HSE06 on r2SCAN geometries gives an O atom (bonded to 1 In and 3 Ga; 3.56 Å from the defect) at interstitial H (charge -1; as a hydroxyl; nearest metals Zn at 2.4 Å, In at 2.5 Å, In at 2.5 Å, In at 2.6 Å and Ga at 2.9 Å) in low-density amorphous structure of InGaZnO4 at 5.53 grams per cubic centimetre (remark: such values missed their lab check; a learned potential made the glass; it may ionize in a larger cell; metals trap two of the electrons, and in HSE06 such forms are almost never as stable as charge +1) a ¹⁷O NMR quadrupolar coupling parameter C_Q of 3.97 MHz.